Simulation summary

2L MoS2 (3R, AbA/BcB), biaxial strain ε = -2%, site order: bottom to top, uppercase = anion by HSE06 on r2SCAN+rVV10 geometries (remark: not checked against measurements) -> energy splitting of the two highest occupied bands at K 48 meV, interlayer electrostatic potential difference (top minus bottom, averaged over each layer's atoms) -42.9 mV
reaction CoCp(CO)2(g) + 2 Al(C2H5)3(g) → CoAl(s) + Al(C2H5)2Cp(g) + 2 C2H4(g) + 2 C2H6(g) + 2 CO(g) by optB88-vdW//rev-vdW-DF2 (remark: this method missed its lab check, putting depositions too far uphill) -> reaction energy without zero-point or thermal corrections 0.55 eV, thermodynamic driving force as ΔG of reaction at 200 °C, each gas at 1 bar -2.04 eV, thermodynamic driving force as ΔG of reaction at 300 °C, each gas at 1 bar -2.54 eV, thermodynamic driving force as ΔG of reaction at 400 °C, each gas at 1 bar -3.02 eV
A15 Mo3Ir by TASK (remark: not checked against measurements; the lattice has imaginary phonons at 295 K in one or more functionals) -> ρ₀λ product (constant mean free path approximation) 8.95 ×10⁻¹⁶ Ω m²
amorphous SiO2 with 4.1 OH per nm², butylamine adsorbed, 1.45 nm² cell, gas at 10 Pa by transition-state theory on rev-vdW-DF2//r2SCAN+rVV10 (remark: not checked against measurements; one patch of a glass that a learned potential made; the slab has a lower form) -> log10 θeq of the intact molecule at 250 °C, neglecting reactions -2.0
the gas-phase dissociation RhCp(CO)(CNMe)⁻ → RhCp(CNMe)⁻ + CO, CNMe: methyl isocyanide by ωB97M-V//ωB97X-D3(BJ) (remark: not checked against measurements) -> D(0 K) 1.21 eV
gas-phase reaction InH2(NEtMe) → InH + HNEtMe by transition-state theory on PBE0-D3(BJ) (remark: not checked against measurements) -> log10 k∞ (s⁻¹) at 200 °C -7.0, log10 k∞ (s⁻¹) at 300 °C -3.4, log10 k∞ (s⁻¹) at 400 °C -0.9
amorphous In-Ga-Zn oxide (In:Ga:Zn = 3:2:1), In atom (with a share of the trapped electrons; neighbours O at 2.05, 2.10 and 2.24 Å; nearest metal Ga at 2.62 Å; 2.09 Å from the defect) at an O vacancy holding one H (charge -1; as H on metal; the missing O was bonded to 2 In, 1 Ga and 1 Zn; nearest metals Ga at 2.1 Å, In at 2.1 Å, Zn at 2.4 Å, In at 2.5 Å and In at 3.6 Å) by HSE06 ΔSCF on r2SCAN geometries (remark: not checked against measurements; a learned potential made the glass; metals trap two of the electrons, and in HSE06 such forms are almost never as stable as charge +1; includes a lasting rearrangement of the glass; without the cell's charged background, about 0.2 eV higher per unit of positive charge) -> In 3d core-level shift (CLS) from the mean In binding energy in the pristine film -0.11 eV
Pca2_1 Hf0.5Zr0.5O2 (101) slab in vacuum (8 cation layers), 4 H2O adsorbed per side and 1 H⁺ moved to the negative side from the positive side for every 37 Å², alternately stacked Hf and Zr planes, polar direction parallel to c by r2SCAN+rVV10 (remark: not checked against measurements) -> effective coordination number in cation layer 7, counted from the positively polarized surface 6.7, effective coordination number in cation layer 8, counted from the positively polarized surface 6.7
gas-phase dissociative electron attachment e⁻ + SnEt2Cl2 → SnEtCl2 + C2H5⁻ by B2GP-PLYP-D3(BJ)//ωB97X-D3(BJ) (remark: not checked against measurements) -> 0 K thermochemical limit for the reaction 3.00 eV
reaction MoH2Cp2* → MoH2(cyclo[CCHCHCHCH])(Cp)* + H* on Mo(110) precovered with 11.4 H per nm², 1.75 nm² of surface per periodic cell by rev-vdW-DF2 (remark: this method missed its lab check on clean surfaces' barriers; the barrier may be far too high, as the path may not begin at the reactant's lowest pose) -> apparent activation energy relative to the gas-phase reactant -2.41 eV
reaction of the OH⁻ anion with SiH(SiH3)2–GeH3 (model compound for SiGe) that cleaves the Si–Ge linkage in water, plus 3 explicit H2O, etchant conc. 1 M, proceeding directly with no adduct on a path other than the lowest found by LC-ωPBE-D3(BJ)/SMD//B3LYP-D4 (remark: this method missed its lab check; ωB97M-V's barriers for Ge and SiGe are far above those from measured etch rates) -> ΔG‡ at 25 °C (maximum rise in G from the reactants or any prior minimum) 70.5 kJ/mol
amorphous Ga2O3 (a-Ga2O3), O atom (of a hydroxyl; neighbours Ga at 1.85 Å (which has 4 O), Ga at 1.94 Å (5 O); H at 0.969 Å; 0.97 Å from the defect) at interstitial H (charge -1; as a hydroxyl; nearest metals Ga at 2.4 Å, Ga at 2.4 Å, Ga at 2.8 Å, Ga at 3.0 Å and Ga at 3.3 Å) by r²SCAN (remark: such values missed their lab check; a learned potential made the glass; metals trap two of the electrons, and in HSE06 such forms are almost never as stable as charge +1; includes a lasting rearrangement of the glass; the sign means little, as η is near 1) -> ¹⁷O quadrupole coupling constant (C_Q) -7.06 MHz, η (EFG) 0.93
amorphous InGaZnO4 (a-InGaZnO4), O atom (bonded to 1 In, 1 Ga and 1 Zn at 1.85 to 2.12 Å), no defects, quench #3 by r2SCAN with semicore states (remark: such values missed their lab check; a learned potential made the glass) -> ¹⁷O quadrupole coupling constant (C_Q) 5.02 MHz
β-trisilicon tetranitride [P63/m, #176], zirconium substituting for silicon (Zr_Si), charge -1, spin 1/2, about Cs symmetry, nucleus: Zr with 5 N at 2.02 to 2.70 Å, part of the defect and with the most spin by DD-PBE0 on HSE06 geometries (remark: hardly checked against measurements for such a metal; the orbital term is left out, and may be large; the isotropic part lacks core polarization) -> b(⁹¹Zr) (axial hf coupling, A∥ = a + 2b) -18.5 MHz
bare TiN(100), reaction MoO2Br2 → MoO2Br2* (between the inhibitors) at a full inhibitor layer of aniline (bound by aniline → C6H6N* + ½ H2; 4.5 per nm²), 1.78 nm² cell by optB88-vdW//r2SCAN+rVV10 (remark: not checked against measurements; its electronic state is in doubt; the top may be a constrained point on the way into the layer) -> Ea from the adsorbed state 0.86 eV
Al(SH)2⁻ formation through loss of neutral SH in DEA to gaseous Al(SH)3 by B2GP-PLYP-D3(BJ)//ωB97X-D3(BJ) (remark: not checked against measurements) -> 0 K thermochemical limit for the reaction 1.99 eV
wurtzite ZnO with Mg on 25% of the cation sites, with the dopants filling whole columns along c, stress-free, Zn36Mg12O48 cell by DFT-LDA (remark: not checked against measurements) -> stiffened longitudinal acoustic velocity along c 6.81 km s⁻¹
gas-phase reaction IrOF3⁻ → IrF3 + O⁻ by ωB97M-V//ωB97X-D3(BJ) (remark: not checked against measurements; unsure, as CCSD(T) disagrees; a ground state's spin is unsure) -> D(0 K) 6.43 eV
rutile-phase TiO2, P21/c phase, (101) film, biaxial strain of -0.5% by GGA-PBEsol (remark: not checked against measurements; its symmetry isn't settled) -> wavenumber of the lowest-lying optic mode at the Brillouin-zone centre (24-atom cell, no LO–TO splitting) 13 1/cm, frequency of the highest zone-center optical mode (24 atoms per cell, no LO/TO splitting) 802 1/cm
nickel cluster containing 4 atoms, supported on aluminum(111), most stable isomer not lying flat on the surface by r2SCAN+rVV10 -> min. d(Ni–Ni), intracluster 2.30 angstrom, shortest adsorbate–Al(surface) distance 2.26 angstrom, Hirshfeld-partitioned net spin moment on the supported cluster 1.4 μB, E_adh (vs. isolated cluster at its as-adsorbed geometry, positive if bound) 8.78 eV
amorphous oxide with a metal composition of In:Ga:Zn = 4:1:1, In atom (with a share of the trapped electrons; neighbours O at 2.12, 2.25, 2.27 and 2.64 Å; nearest metal In at 3.19 Å; 2.48 Å from the defect) at interstitial H (charge -1; as a hydroxyl; nearest metals In at 2.5 Å, Zn at 2.6 Å, In at 2.7 Å, In at 2.7 Å and In at 3.0 Å) by r2SCAN ΔSCF (remark: not checked against measurements; a learned potential made the glass; it may ionize in a larger cell; metals trap two of the electrons, and in HSE06 such forms are almost never as stable as charge +1; without the cell's charged background, about 0.2 eV higher per unit of positive charge) -> In 3d core-level shift (CLS) from the mean In binding energy in the pristine film -0.73 eV
cobalt disilicide (CoSi2) [Fm-3m, #225], vacancy-assisted copper migration, Co-site substitutional–vacancy pair, vacancy also on the Co site by PBEsol on r2SCAN geometries (remark: not checked against measurements; an upper bound; activation energies built on it missed their lab check) -> migration barrier in all three dimensions 2.67 eV, energy of the highest solute–vacancy exchange transition state above the lowest-energy solute–vacancy pair 1.40 eV
gas-phase reaction YCl3(NH2Me) → YCl3 + MeNH2 by CCSD(T)//PBE0-D3(BJ) (remark: not checked against measurements) -> bond strength as the dissociation enthalpy at T = 298 K 159.1 kJ/mol
t-ZrO2 (space group P42/nmc) co-doped with 12.5% La and 6.25% Ge on cation sites plus 3.12% compensating V_O per O site, no applied stress, one SQS realization with cell contents Zr26La4Ge2O62 by r2SCAN+rVV10 (remark: this method missed its lab check; the polar phase is strongly distorted; a more distorted form of the stress-free polar phase is lower; the tetragonal cell is distorted, and is tetragonal only on average) -> relative energy (polar Pca2_1 phase = 0) -60.5 meV per formula unit